Calculated properties

Task: estimate the DFT (r2SCAN) result for Mo1 Ta2 Tc2 in Cmmm, no. 65.
Answer: density 13.66 g cm⁻³, energy relative to competing phases 37 meV per atom, cohesive energy per atom 7.24 eV atom⁻¹ and N(EF) 0.26 per eV per atom

Q: What does DFT (r2SCAN) give for α-boron trioxide in P3121, no. 152?
A: The density is 2.53 g cm⁻³, the energy relative to competing phases is -1284 meV per atom and the cohesive energy per atom is 6.72 eV atom⁻¹.
Experimentally, it has a density of 2.56 g/cm³ (B2O3-I (hexagonal)) and a cohesive energy of 6.4718 eV per atom (hexagonal, 0 K).

Task: estimate the DFT (r2SCAN) result for K3Sr2P in R-3m.
Answer: density 1.57 g cm⁻³, energy relative to competing phases 33 meV per atom, cohesive energy per atom 2.09 eV atom⁻¹ and N(EF) 0.61 per eV per atom

Task: estimate the r²SCAN+rVV10 result for wurtzite ZnS in P63mc.
Answer: density 4.18 g cm⁻³, energy relative to competing phases -568 meV per atom and cohesive energy per atom 3.35 eV atom⁻¹
In experiments on it, the density is 4.09 g/cm³ (wurtzite 2H, X-ray density). In experiments on ZnS (phase not stated), the cohesive energy is 3.16 eV per atom.